DFT results

1. HfTaSnS6 [Cm], same cell size and shape as HfVSnS6: rev-vdW-DF2 average distance from each atom to its closest neighbor 2.491 Å, mean distance between the tantalum site and the 6 closest atoms 2.473 Å